Computed values

We ran one-shot HSE06 on r²SCAN+rVV10 orbitals and geometries on a freestanding (011)-oriented antipolar Pbca Hf₀.₅Zr₀.₅O₂ thin film with a thickness of 5 cation layers (indexed on a 10.0 × 5.2 × 5.1 Å cell, Hf and Zr in alternate planes, bare) (remark: not checked against measurements; it may have no barrier to the lower form; only metastable; the k-mesh can miss a band edge) and found that its electron affinity (from the bulk band edge, face with the higher vacuum level) is 2.18 eV and its electron affinity (from the bulk band edge, face with the lower vacuum level) is 1.61 eV.
When a free-standing (110) film of 12 cation layers cut from monoclinic (P21/c) ZrO2 (bare) is calculated with r²SCAN+rVV10 (remark: not checked against measurements; the k-mesh can miss a band edge), the electron affinity (from the bulk band edge, mean of both faces) is 1.97 eV.
We ran r²SCAN+rVV10 on a substrate-free HfO₂ film 8 cation layers thick, cut parallel to the (100) plane of the tetragonal P42/nmc crystal (indexed on a 3.6 × 3.6 × 5.2 Å cell, with 3 HCl taken up on each face per 37 Å² cell) (remark: not checked against measurements; some molecules are loosely bound and turn easily; sensitive to the arrangement of H; the k-mesh can miss a band edge) and found that its electron affinity (from the bulk band edge, mean of both faces) is 3.26 eV.